Relaxed structures from a DFT study of a Ga vacancy near the interface of HfO2 on GaAs(110)

They can include metastable forms and reference structures, such as a clean host or a free molecule. Learned potentials proposed many of the starting structures, and made any amorphous part.

A periodic cell (As48Ga47H4Hf39O78, charge -3), relaxed in r2SCAN:
216
Lattice="11.3358 0 0 0 12.0234 0 -0.0142 0.5917 27.5038" pbc="T T T"
As 7.043 0.125 0.039
Ga 3.209 1.995 0.003
As 1.078 0.275 0.211
Ga 8.195 2.271 0.173
As 6.888 4.381 0.32
As 1.353 4.021 0.41
Ga 8.693 10.387 0.501
Ga 8.452 6.211 0.65
As 1.347 8.227 0.653
As 7.295 8.366 0.7
Ga 2.479 6.105 0.775
As 4.135 10.285 2.133
As 9.789 2.232 2.245
Ga 5.758 0.117 2.25
Ga 11.309 0.275 2.371
As 4.295 2.137 2.362
Ga 11.313 4.137 2.389
Ga 5.593 4.201 2.43
As 4.279 6.26 2.446
Ga 5.574 8.388 2.512
As 9.939 6.188 2.56
Ga 11.303 8.224 2.59
As 9.968 10.263 2.569
Ga 8.477 2.207 4.321
Ga 2.947 10.273 4.261
As 1.445 0.229 4.381
As 7.086 0.197 4.361
Ga 2.927 2.188 4.373
As 1.461 4.184 4.376
As 7.058 4.206 4.427
Ga 2.85 6.225 4.434
Ga 8.458 6.206 4.49
As 7.068 8.23 4.477
As 1.481 8.258 4.505
Ga 8.485 10.236 4.495
As 9.935 2.21 6.338
Ga 0.038 0.213 6.396
Ga 5.687 0.19 6.357
Ga 0.037 4.204 6.361
Ga 5.665 4.197 6.434
As 4.237 10.235 6.399
As 4.264 2.187 6.454
As 4.267 6.214 6.468
As 9.943 6.213 6.452
Ga 0.041 8.221 6.475
Ga 5.665 8.24 6.458
As 9.958 10.222 6.477
Ga 8.524 2.203 8.342
As 7.119 0.181 8.365
As 1.463 4.208 8.37
As 7.095 4.201 8.442
Ga 8.52 6.21 8.441
Ga 2.85 10.235 8.417
As 1.414 0.201 8.47
Ga 2.858 2.184 8.45
Ga 2.873 6.214 8.475
As 1.452 8.207 8.495
As 7.1 8.226 8.464
Ga 8.556 10.21 8.48
As 9.983 2.217 10.334
Ga 5.689 12.206 10.339
Ga 0.075 4.213 10.353
Ga 5.646 4.192 10.433
As 9.939 6.189 10.448
Ga 5.663 8.251 10.445
As 4.248 2.171 10.48
As 4.271 6.223 10.515
Ga 0.067 8.159 10.514
As 4.208 10.233 10.46
As 10.003 10.176 10.507
Ga 0.038 12.222 10.523
As 7.284 12.196 12.221
Ga 8.514 2.286 12.254
As 1.534 4.18 12.326
As 7.042 4.2 12.439
Ga 8.401 6.223 12.358
As 7.037 8.241 12.457
Ga 8.586 10.135 12.498
Ga 2.753 10.218 12.485
Ga 2.928 2.139 12.58
Ga 2.989 6.153 12.644
As 1.464 8.122 12.569
As 1.375 12.241 12.637
Ga 5.681 12.111 13.95
Ga 0.005 4.502 14.149
As 10.036 2.339 14.207
As 9.68 6.238 14.415
Ga 11.189 8.193 14.425
As 4.164 10.232 14.409
Ga 5.71 4.161 14.528
Ga 5.659 8.249 14.51
As 4.345 2.071 14.578
Ga 11.139 12.224 14.636
As 9.803 10.19 14.686
As 4.312 6.183 14.751
H 8.985 2.406 15.294
O 1.187 5.068 15.415
O 6.502 11.675 15.599
H 6.607 8.476 15.729
O 7.04 4.115 15.949
O 0.407 8.014 16.321
O 0.089 0.704 16.517
Hf 4.373 11.91 16.638
Hf 8.34 5.616 16.748
Hf 1.562 6.247 16.847
O 8.665 7.889 17.219
O 9.077 3.817 17.31
O 6.534 6.286 17.416
Hf 10.249 9.062 17.352
Hf 7.249 11.61 17.393
O 3.077 1.174 17.473
O 5.852 1.186 17.472
O 2.746 10.734 17.491
Hf 6.922 2.861 17.619
O 3.226 7.479 17.631
O 8.517 1.315 17.661
Hf 10.389 2.321 17.671
O 2.883 4.913 17.727
O 5.083 3.769 17.819
O 5.38 10.501 17.771
O 9.002 10.668 17.824
O 0.207 5.515 18.029
Hf 4.643 5.934 18.015
Hf 1.292 12.161 18.073
O 1.076 2.449 18.209
Hf 3.207 3.005 18.394
Hf 3.712 9.274 18.51
O 8.71 5.944 18.749
O 0.105 10.382 18.666
Hf 7.408 7.564 18.942
O 10.795 0.899 19.131
O 10.63 7.922 19.057
O 5.282 7.753 19.203
O 7.242 11.783 19.485
O 7.163 3.206 19.65
O 10.417 3.439 19.678
Hf 10.547 5.92 19.653
Hf 9.307 11.674 19.655
O 4.981 5.212 19.947
O 2.168 9.048 19.874
O 7.71 9.282 19.86
O 1.928 0.655 19.988
O 4.345 2.128 20.018
O 2.256 3.729 20.059
O 4.215 10.362 20.233
Hf 0.184 9.115 20.394
Hf 0.722 2.39 20.46
Hf 6.29 10.458 20.678
O 7.252 6.819 20.828
O 8.93 1.243 20.976
Hf 5.536 3.423 20.97
Hf 8.776 3.394 20.952
O 0.678 6.382 21.016
O 10.166 10.572 21.091
Hf 3.501 0.545 21.24
O 9.416 5.281 21.23
Hf 5.267 6.734 21.303
O 3.297 7.024 21.378
Hf 2.251 5.16 21.571
O 5.445 12.117 21.591
O 10.051 8.016 21.696
O 5.323 8.781 21.84
Hf 3.146 9.118 21.794
O 0.158 1.267 22.098
O 0.878 3.676 22.105
O 7.23 4.349 22.116
O 4.135 4.312 22.216
O 1.153 8.884 22.24
O 7.588 10.888 22.296
O 2.948 1.842 22.571
Hf 8.183 6.272 22.607
O 3.069 11.031 22.588
O 5.955 2.327 22.689
Hf 9.203 9.543 22.769
Hf 9.659 0.865 22.889
O 9.329 2.981 22.854
Hf 0.204 7.237 23.122
O 5.885 6.478 23.202
O 7.719 8.269 23.314
O 1.776 5.869 23.377
Hf 6.275 12.288 23.394
O 9.993 6.024 23.626
Hf 0.902 2.43 23.784
O 10.003 11.123 23.812
O 3.565 8.594 23.855
Hf 5.727 8.623 23.935
Hf 4.24 3.068 23.969
Hf 7.633 3.196 24.05
O 7.918 1.144 24.064
O 10.262 8.58 24.199
O 5.546 10.6 24.188
O 4.672 1.019 24.511
O 7.824 5.335 24.506
O 10.669 1.431 24.619
Hf 3.4 11.518 24.571
O 1.675 12.519 24.663
O 2.426 3.251 24.774
O 4.028 5.057 24.798
O 0.175 4.2 24.892
O 5.94 3.535 25.015
O 0.851 7.228 25.172
Hf 2.048 5.299 25.337
Hf 5.835 5.678 25.262
O 0.955 9.886 25.257
Hf 9.842 5.096 25.426
Hf 11.295 11.642 25.434
O 5.77 7.616 25.595
Hf 2.565 8.639 25.722
O 8.824 3.388 25.808
Hf 10.751 8.544 26.149
O 3.555 10.293 26.055
O 3.121 6.81 26.409
O 9.688 6.81 26.583
O 9.99 10.394 26.598
H 6.401 8.976 26.994
H 0.242 2.069 27.26

A periodic cell (As48Ga47H4Hf39O78, charge +1), relaxed in r2SCAN:
216
Lattice="11.3358 0 0 0 12.0234 0 -0.0142 0.5917 27.5038" pbc="T T T"
Ga 8.191 2.265 0.083
As 1.161 0.175 0.349
As 6.9 4.37 0.28
As 1.183 4.186 0.444
Ga 8.705 10.346 0.46
Ga 8.5 6.166 0.606
As 7.32 8.311 0.657
H 2.229 11.181 0.69
Ga 2.426 2.18 0.812
Ga 2.563 6.151 0.803
As 1.453 8.266 0.752
Ga 5.767 12.056 2.104
As 9.766 2.189 2.212
As 4.319 2.097 2.329
As 4.186 10.13 2.322
Ga 5.656 4.192 2.382
Ga 11.274 0.244 2.479
Ga 11.217 4.12 2.525
As 4.289 6.18 2.501
Ga 5.654 8.222 2.492
As 9.948 10.227 2.549
As 9.921 6.186 2.562
Ga 11.316 8.205 2.615
As 7.018 0.138 4.319
Ga 8.45 2.135 4.295
As 1.419 0.187 4.442
Ga 2.885 2.145 4.405
As 1.442 4.149 4.412
As 7.046 4.145 4.413
Ga 2.855 10.198 4.376
Ga 2.838 6.184 4.483
Ga 8.441 6.156 4.492
As 7.066 8.19 4.506
Ga 8.465 10.202 4.478
As 1.438 8.194 4.559
As 9.887 2.162 6.331
Ga 5.658 0.157 6.356
As 4.253 2.165 6.437
Ga 5.658 4.171 6.437
Ga 11.328 4.155 6.391
As 4.227 10.199 6.438
Ga 11.329 0.178 6.456
As 4.249 6.178 6.489
As 9.904 6.171 6.459
Ga 5.639 8.196 6.48
Ga 11.315 8.181 6.516
As 9.912 10.196 6.474
Ga 2.82 2.164 8.444
Ga 8.488 2.177 8.351
As 1.423 4.186 8.376
As 7.065 4.177 8.445
Ga 2.799 10.207 8.447
As 7.087 12.184 8.357
As 1.381 0.183 8.492
Ga 2.834 6.189 8.493
Ga 8.483 6.18 8.454
As 1.409 8.185 8.504
As 7.074 8.204 8.474
Ga 8.52 10.187 8.492
As 9.948 2.204 10.332
Ga 5.649 12.192 10.337
Ga 0.038 4.196 10.367
Ga 5.608 4.178 10.438
As 9.907 6.178 10.447
As 4.214 2.162 10.461
As 4.237 6.214 10.512
Ga 0.025 8.146 10.533
Ga 5.625 8.235 10.455
As 4.177 10.222 10.466
As 9.97 10.171 10.504
Ga 0.002 12.212 10.552
As 7.25 12.192 12.201
Ga 8.476 2.281 12.255
As 1.504 4.178 12.322
As 7.009 4.201 12.431
Ga 8.367 6.218 12.36
As 7.006 8.24 12.456
Ga 8.554 10.132 12.508
Ga 2.714 10.216 12.498
Ga 2.896 2.138 12.577
Ga 2.954 6.147 12.644
As 1.434 8.124 12.564
As 1.346 12.243 12.646
Ga 5.658 12.108 13.944
Ga 11.314 4.505 14.149
As 9.998 2.349 14.197
As 9.659 6.25 14.4
Ga 11.162 8.201 14.425
As 4.139 10.236 14.407
Ga 5.688 4.165 14.534
Ga 5.626 8.253 14.512
As 4.327 2.077 14.56
Ga 11.106 12.242 14.648
As 4.286 6.189 14.732
As 9.778 10.205 14.675
H 8.951 2.422 15.285
O 1.159 5.086 15.408
O 6.476 11.683 15.596
H 6.576 8.485 15.727
O 7.025 4.134 15.946
O 0.401 8.033 16.307
O 0.085 0.733 16.516
Hf 4.378 11.93 16.639
Hf 8.334 5.631 16.74
Hf 1.572 6.267 16.828
O 8.669 7.908 17.208
O 9.074 3.835 17.308
Hf 10.251 9.077 17.347
O 6.535 6.311 17.422
Hf 7.255 11.635 17.382
O 3.089 1.199 17.475
O 5.861 1.208 17.464
O 2.745 10.759 17.492
Hf 6.933 2.88 17.615
O 3.243 7.501 17.627
O 8.532 1.332 17.662
Hf 10.397 2.346 17.667
O 2.897 4.927 17.7
O 5.387 10.525 17.789
O 9.002 10.681 17.814
O 5.098 3.789 17.851
O 0.238 5.543 18.038
Hf 4.648 5.952 18.019
Hf 1.301 12.201 18.072
O 1.088 2.468 18.213
Hf 3.212 3.03 18.387
Hf 3.713 9.302 18.496
O 8.725 5.968 18.742
O 0.09 10.422 18.682
Hf 7.429 7.593 18.928
O 10.81 0.937 19.141
O 10.634 7.949 19.062
O 5.292 7.775 19.223
O 7.266 11.818 19.483
Hf 10.558 5.941 19.643
Hf 9.332 11.691 19.628
O 7.176 3.224 19.654
O 10.438 3.473 19.688
O 2.17 9.068 19.872
O 7.713 9.306 19.87
O 1.935 0.685 20.002
O 4.337 2.148 20.048
O 4.955 5.236 19.97
O 2.252 3.766 20.05
O 4.204 10.407 20.233
Hf 0.186 9.153 20.383
Hf 0.735 2.417 20.467
Hf 6.291 10.499 20.648
O 7.274 6.84 20.82
Hf 8.789 3.41 20.938
Hf 5.544 3.453 20.949
O 8.963 1.267 20.99
O 0.675 6.391 21.05
O 10.161 10.596 21.095
Hf 3.508 0.558 21.249
O 9.427 5.297 21.228
Hf 5.284 6.798 21.264
O 3.308 7.054 21.401
Hf 2.282 5.177 21.553
O 5.453 12.141 21.607
O 10.051 8.035 21.71
O 5.325 8.83 21.844
Hf 3.145 9.15 21.768
O 0.205 1.291 22.131
O 7.238 4.361 22.115
O 0.964 3.677 22.159
O 4.124 4.284 22.227
O 1.152 8.92 22.245
O 7.582 10.891 22.313
O 2.961 1.83 22.645
Hf 8.207 6.287 22.579
O 3.085 11.045 22.604
O 5.979 2.342 22.706
Hf 9.205 9.578 22.75
Hf 9.699 0.925 22.882
O 9.346 3.015 22.864
Hf 0.222 7.257 23.089
O 5.902 6.506 23.179
O 7.742 8.285 23.324
O 1.807 5.904 23.383
Hf 6.306 12.3 23.396
O 10.027 6.038 23.619
Hf 1.008 2.41 23.819
O 10.06 11.151 23.8
Hf 4.262 3.066 23.948
O 3.576 8.626 23.857
Hf 5.777 8.655 23.906
Hf 7.613 3.209 24.002
O 7.948 1.163 24.068
O 10.249 8.6 24.219
O 5.556 10.62 24.219
O 7.845 5.338 24.488
O 4.705 1.03 24.562
O 10.739 1.456 24.646
Hf 3.469 11.496 24.576
O 1.726 12.481 24.724
O 4.037 5.079 24.761
O 0.247 4.211 24.916
O 2.516 3.192 24.962
O 5.941 3.552 25.034
Hf 5.852 5.71 25.186
O 0.885 7.252 25.196
Hf 2.084 5.3 25.281
O 0.984 9.862 25.296
Hf 9.866 5.084 25.38
Hf 11.309 11.637 25.371
O 5.722 7.637 25.574
Hf 2.635 8.616 25.659
O 8.842 3.387 25.803
Hf 10.797 8.552 26.1
O 3.543 10.288 26.103
O 3.114 6.783 26.45
O 9.758 6.774 26.583
O 10.052 10.425 26.617
H 6.401 8.873 26.97
As 7.049 0.676 27.464

A periodic cell (As48Ga47H4Hf39O78, charge -1), relaxed in r2SCAN:
216
Lattice="11.3358 0 0 0 12.0234 0 -0.0142 0.5917 27.5038" pbc="T T T"
As 7.055 0.105 0
Ga 8.191 2.268 0.123
As 1.138 0.146 0.343
As 6.882 4.372 0.292
As 1.164 4.151 0.428
Ga 8.695 10.363 0.473
Ga 8.461 6.185 0.621
As 1.318 8.202 0.654
As 7.303 8.34 0.67
H 2.185 11.133 0.717
Ga 2.412 2.144 0.817
Ga 2.51 6.139 0.794
As 4.125 10.22 2.14
As 9.765 2.217 2.234
Ga 5.769 12.036 2.185
As 4.311 2.11 2.334
Ga 5.604 4.236 2.391
Ga 11.265 0.265 2.486
Ga 11.21 4.158 2.527
As 4.265 6.251 2.469
Ga 5.604 8.354 2.507
As 9.895 6.212 2.57
Ga 11.307 8.223 2.607
As 9.944 10.247 2.557
As 7.039 0.188 4.332
Ga 8.457 2.176 4.325
Ga 2.95 10.241 4.286
As 1.435 0.197 4.429
Ga 2.871 2.175 4.402
As 1.443 4.187 4.412
As 7.028 4.171 4.408
Ga 2.838 6.227 4.468
Ga 8.423 6.187 4.505
As 1.462 8.249 4.523
As 7.055 8.217 4.486
Ga 8.459 10.233 4.493
As 9.908 2.195 6.339
Ga 0.008 0.201 6.443
Ga 5.669 0.173 6.36
As 4.255 2.18 6.434
Ga 0.004 4.191 6.399
Ga 5.652 4.194 6.437
As 4.221 10.223 6.412
As 4.256 6.208 6.479
As 9.914 6.198 6.454
Ga 0.008 8.21 6.489
Ga 5.652 8.234 6.476
As 9.926 10.215 6.473
Ga 2.83 2.176 8.444
Ga 8.501 2.194 8.354
As 1.445 4.202 8.381
As 7.075 4.192 8.44
Ga 2.824 10.223 8.432
As 7.098 12.198 8.359
As 1.395 0.192 8.485
Ga 2.853 6.21 8.489
Ga 8.498 6.201 8.454
As 1.426 8.198 8.495
As 7.083 8.217 8.471
Ga 8.533 10.203 8.49
As 9.964 2.212 10.335
Ga 5.667 12.198 10.338
Ga 0.054 4.207 10.368
Ga 5.623 4.188 10.435
As 9.922 6.183 10.45
As 4.23 2.165 10.464
As 4.253 6.219 10.518
Ga 0.045 8.154 10.522
Ga 5.643 8.246 10.456
As 4.189 10.227 10.463
As 9.985 10.172 10.506
Ga 0.014 12.219 10.541
As 7.266 12.192 12.212
Ga 8.491 2.283 12.255
As 1.518 4.177 12.331
As 7.024 4.199 12.435
Ga 8.381 6.22 12.36
As 7.02 8.238 12.46
Ga 8.567 10.132 12.499
Ga 2.736 10.218 12.493
Ga 2.909 2.138 12.576
Ga 2.969 6.151 12.649
As 1.45 8.122 12.565
As 1.361 12.24 12.639
Ga 5.669 12.109 13.945
As 10.014 2.336 14.206
Ga 11.323 4.495 14.153
As 9.67 6.241 14.409
Ga 11.178 8.196 14.42
As 4.151 10.234 14.414
Ga 5.695 4.163 14.528
Ga 5.644 8.252 14.515
As 4.334 2.071 14.571
Ga 11.126 12.228 14.637
As 9.791 10.194 14.684
As 4.297 6.186 14.753
H 8.962 2.402 15.291
O 1.164 5.053 15.426
O 6.493 11.68 15.599
H 6.593 8.479 15.733
O 7.035 4.124 15.95
O 0.411 8.017 16.314
O 0.092 0.717 16.52
Hf 4.38 11.92 16.633
Hf 8.34 5.617 16.738
Hf 1.574 6.252 16.829
O 8.671 7.904 17.213
O 9.082 3.823 17.31
Hf 10.256 9.072 17.338
O 6.539 6.301 17.421
Hf 7.253 11.619 17.387
O 3.09 1.185 17.48
O 5.863 1.197 17.47
O 2.749 10.747 17.492
Hf 6.934 2.868 17.615
O 3.241 7.491 17.635
O 8.533 1.32 17.67
Hf 10.401 2.329 17.663
O 2.898 4.918 17.713
O 5.099 3.777 17.845
O 5.389 10.513 17.783
O 9.004 10.671 17.826
O 0.239 5.531 18.044
Hf 4.649 5.945 18.012
Hf 1.302 12.183 18.073
O 1.088 2.458 18.213
Hf 3.215 3.018 18.389
Hf 3.717 9.292 18.501
O 8.724 5.957 18.739
O 0.103 10.405 18.67
Hf 7.428 7.582 18.927
O 10.81 0.921 19.14
O 10.637 7.938 19.055
O 5.293 7.765 19.217
O 7.258 11.806 19.49
Hf 10.556 5.934 19.644
Hf 9.324 11.686 19.636
O 7.176 3.214 19.653
O 10.437 3.459 19.691
O 2.174 9.061 19.874
O 7.708 9.293 19.873
O 1.935 0.672 20.001
O 4.343 2.136 20.043
O 4.963 5.225 19.964
O 2.257 3.746 20.053
O 4.21 10.394 20.234
Hf 0.186 9.138 20.38
Hf 0.734 2.404 20.468
Hf 6.293 10.485 20.664
O 7.269 6.827 20.818
Hf 8.788 3.403 20.942
O 8.958 1.258 20.988
Hf 5.545 3.443 20.954
O 0.677 6.377 21.038
O 10.164 10.582 21.087
Hf 3.508 0.548 21.247
O 9.42 5.289 21.224
Hf 5.283 6.782 21.269
O 3.307 7.041 21.392
Hf 2.275 5.168 21.552
O 5.449 12.129 21.613
O 10.045 8.019 21.695
O 5.32 8.813 21.846
Hf 3.142 9.134 21.781
O 0.196 1.281 22.126
O 7.234 4.353 22.115
O 0.955 3.666 22.151
O 4.125 4.28 22.223
O 1.149 8.9 22.237
O 7.585 10.891 22.312
O 2.958 1.825 22.632
Hf 8.197 6.28 22.585
O 3.071 11.037 22.592
O 5.975 2.332 22.703
Hf 9.204 9.556 22.751
Hf 9.691 0.91 22.886
O 9.339 3.005 22.863
Hf 0.211 7.246 23.099
O 5.892 6.493 23.181
O 7.727 8.277 23.317
O 1.809 5.89 23.375
Hf 6.3 12.291 23.404
O 10.013 6.019 23.612
Hf 0.996 2.403 23.822
O 10.044 11.142 23.796
Hf 4.257 3.059 23.948
O 3.562 8.623 23.869
Hf 5.746 8.635 23.921
Hf 7.617 3.202 24.018
O 7.943 1.155 24.07
O 10.256 8.589 24.193
O 5.553 10.607 24.211
O 7.835 5.33 24.49
O 4.693 1.019 24.553
O 10.727 1.446 24.639
Hf 3.452 11.485 24.569
O 1.715 12.478 24.716
O 4.037 5.064 24.769
O 0.24 4.194 24.896
O 2.51 3.182 24.951
O 5.936 3.532 25.034
Hf 5.85 5.692 25.211
O 0.844 7.218 25.175
Hf 2.077 5.301 25.284
O 0.96 9.859 25.263
Hf 9.867 5.075 25.386
Hf 11.295 11.62 25.379
O 5.737 7.617 25.584
Hf 2.579 8.629 25.709
O 8.837 3.387 25.804
Hf 10.751 8.525 26.128
O 3.539 10.288 26.09
O 3.095 6.777 26.431
O 9.704 6.767 26.57
O 10.026 10.418 26.601
H 6.4 8.951 26.972

A periodic cell (As48Ga47H4Hf39O78, net moment 1 μB), relaxed in r2SCAN:
216
Lattice="11.3358 0 0 0 12.0234 0 -0.0142 0.5917 27.5038" pbc="T T T"
Ga 8.195 2.275 0.096
As 1.15 0.171 0.348
As 6.892 4.375 0.283
As 1.162 4.183 0.433
Ga 8.701 10.358 0.464
Ga 8.486 6.176 0.609
As 1.407 8.259 0.715
As 7.313 8.325 0.656
H 2.206 11.167 0.697
Ga 2.412 2.179 0.806
Ga 2.535 6.152 0.797
Ga 5.785 0.076 2.118
As 9.76 2.204 2.218
As 4.304 2.116 2.326
As 4.213 10.177 2.338
Ga 5.64 4.215 2.388
Ga 11.261 0.255 2.482
Ga 11.209 4.139 2.529
As 4.269 6.202 2.486
Ga 5.651 8.241 2.499
As 9.904 6.197 2.566
Ga 11.306 8.209 2.608
As 9.941 10.235 2.551
As 7.015 0.157 4.32
Ga 8.45 2.153 4.308
As 1.411 0.199 4.439
Ga 2.875 2.159 4.411
As 1.438 4.164 4.413
As 7.034 4.154 4.414
Ga 2.847 10.212 4.381
Ga 2.838 6.2 4.486
Ga 8.434 6.165 4.506
As 1.43 8.203 4.546
As 7.062 8.197 4.502
Ga 8.458 10.217 4.486
As 9.887 2.174 6.334
Ga 5.654 0.163 6.362
As 4.249 2.169 6.44
Ga 5.652 4.177 6.444
Ga 11.331 4.167 6.402
As 4.22 10.204 6.433
Ga 11.325 0.189 6.461
As 4.249 6.186 6.49
As 9.905 6.175 6.463
Ga 5.641 8.206 6.485
Ga 11.319 8.19 6.516
As 9.91 10.201 6.475
Ga 8.487 2.181 8.357
As 1.431 4.186 8.383
As 7.064 4.177 8.447
As 7.087 12.184 8.358
Ga 2.819 2.164 8.453
Ga 2.839 6.193 8.5
Ga 8.485 6.184 8.463
As 1.413 8.183 8.505
As 7.073 8.203 8.475
Ga 2.803 10.209 8.452
Ga 8.52 10.189 8.497
As 1.383 12.204 8.492
As 9.952 2.202 10.333
Ga 5.653 12.19 10.342
Ga 0.043 4.196 10.374
Ga 5.61 4.178 10.444
As 4.219 2.156 10.469
As 4.241 6.209 10.521
As 9.912 6.173 10.453
Ga 0.032 8.145 10.533
Ga 5.628 8.235 10.461
As 4.179 10.218 10.469
As 9.975 10.163 10.507
Ga 0.001 12.211 10.551
As 7.257 12.186 12.207
Ga 8.481 2.277 12.256
As 1.508 4.171 12.333
As 7.015 4.193 12.438
Ga 8.37 6.214 12.364
As 7.011 8.232 12.459
Ga 8.555 10.126 12.503
Ga 2.722 10.213 12.504
Ga 2.898 2.133 12.583
As 1.441 8.117 12.569
As 1.35 12.235 12.643
Ga 2.957 6.144 12.654
Ga 5.663 12.107 13.945
As 10.002 2.335 14.206
Ga 11.313 4.493 14.155
As 9.664 6.242 14.407
Ga 11.169 8.197 14.423
As 4.147 10.231 14.415
Ga 5.689 4.162 14.534
Ga 5.636 8.248 14.515
As 4.329 2.07 14.571
Ga 11.114 12.228 14.643
As 9.78 10.194 14.684
As 4.288 6.185 14.752
H 8.945 2.403 15.285
O 1.156 5.054 15.425
O 6.489 11.681 15.598
H 6.592 8.475 15.728
O 7.032 4.128 15.951
O 0.41 8.021 16.312
O 0.094 0.723 16.52
Hf 4.383 11.926 16.634
Hf 8.341 5.621 16.738
Hf 1.58 6.256 16.822
O 8.676 7.906 17.212
O 9.085 3.828 17.308
Hf 10.259 9.074 17.34
O 6.543 6.306 17.425
Hf 7.258 11.625 17.384
O 3.096 1.191 17.484
O 5.868 1.202 17.468
O 2.751 10.754 17.493
Hf 6.939 2.872 17.616
O 3.248 7.497 17.634
O 8.539 1.324 17.669
Hf 10.405 2.335 17.659
O 2.904 4.922 17.706
O 5.393 10.519 17.789
O 9.008 10.675 17.823
O 5.105 3.782 17.854
O 0.252 5.542 18.047
Hf 4.653 5.95 18.013
Hf 1.308 12.193 18.074
O 1.094 2.464 18.214
Hf 3.219 3.025 18.388
Hf 3.72 9.298 18.497
O 8.732 5.961 18.741
O 0.101 10.416 18.678
Hf 7.437 7.588 18.926
O 10.816 0.933 19.142
O 10.637 7.946 19.062
O 5.298 7.771 19.223
O 7.268 11.815 19.488
Hf 10.564 5.939 19.643
Hf 9.334 11.692 19.629
O 7.182 3.221 19.655
O 10.444 3.471 19.691
O 2.177 9.066 19.874
O 7.713 9.3 19.872
O 1.939 0.68 20.005
O 4.345 2.144 20.049
O 4.962 5.233 19.969
O 2.26 3.759 20.052
O 4.21 10.403 20.235
Hf 0.19 9.15 20.381
Hf 0.739 2.414 20.466
Hf 6.297 10.496 20.653
O 7.279 6.836 20.82
Hf 8.795 3.41 20.939
O 8.966 1.267 20.99
Hf 5.549 3.452 20.95
O 0.681 6.389 21.048
O 10.165 10.592 21.092
Hf 3.513 0.556 21.25
O 9.431 5.296 21.23
Hf 5.29 6.795 21.263
O 3.314 7.051 21.4
Hf 2.284 5.177 21.553
O 5.456 12.137 21.611
O 10.053 8.031 21.708
O 5.327 8.826 21.847
Hf 3.148 9.147 21.772
O 0.207 1.29 22.129
O 7.242 4.36 22.116
O 0.966 3.675 22.156
O 4.129 4.283 22.227
O 1.156 8.916 22.242
O 7.588 10.892 22.315
O 2.964 1.83 22.642
Hf 8.209 6.288 22.582
O 3.084 11.043 22.601
O 5.983 2.34 22.706
Hf 9.211 9.572 22.753
Hf 9.701 0.923 22.882
O 9.349 3.014 22.864
Hf 0.223 7.257 23.094
O 5.904 6.503 23.179
O 7.742 8.284 23.324
O 1.813 5.902 23.38
Hf 6.309 12.298 23.399
O 10.027 6.036 23.62
Hf 1.009 2.411 23.819
O 10.059 11.152 23.798
Hf 4.265 3.065 23.948
O 3.575 8.63 23.864
Hf 5.771 8.65 23.911
Hf 7.619 3.209 24.006
O 7.952 1.163 24.07
O 10.26 8.602 24.212
O 5.56 10.617 24.219
O 7.847 5.337 24.49
O 4.705 1.028 24.558
O 10.74 1.456 24.644
Hf 3.467 11.494 24.575
O 1.728 12.484 24.724
O 4.042 5.076 24.764
O 0.249 4.207 24.906
O 2.519 3.191 24.96
O 5.944 3.547 25.033
Hf 5.856 5.706 25.193
O 0.876 7.245 25.189
Hf 2.087 5.303 25.282
O 0.983 9.867 25.282
Hf 9.873 5.084 25.385
Hf 11.309 11.634 25.373
O 5.729 7.631 25.577
Hf 2.62 8.624 25.677
O 8.846 3.391 25.805
Hf 10.79 8.547 26.117
O 3.547 10.292 26.102
O 3.11 6.783 26.444
O 9.741 6.78 26.579
O 10.044 10.427 26.61
H 6.396 8.907 26.967
As 7.047 0.691 27.462
